Simulation summary

Crystal	Space group	Case	Method	Result
Mg4ZrN4	P-1	-	HSE06	theoretical electronic band gap 2.41 eV
Ge2Nb7N6	P-6m2	(0001) surface	r2SCAN	surface energy per unit area 0.66 J/m2
rhombohedral Au2 C2 Ta3	No. 166	-	r2SCAN	mean atomic volume 14.2 A^3/atom
trigonal Li1 Mn2 Si2 Te6	No. 163	-	r2SCAN	mean atomic volume 27.1 A^3/atom